First-principles data

compound  system  method  remark  E$_B$ of occupied level 7 (numbered from the HOMO, degenerate levels grouped) [eV]  E$_B$ of occupied level 8 (numbered from the HOMO, degenerate levels grouped) [eV]  E$_B$ of occupied level 9 (numbered from the HOMO, degenerate levels grouped) [eV]  E$_B$ of occupied level 10 (numbered from the HOMO, degenerate levels grouped) [eV]
gaseous TiCl2(NH3)  name: amminedichlorotitanium  G0W0@ωB97X-D3(BJ)//ωB97X-D3(BJ)  not checked against measurements  14.3  18.9  23.4  30.0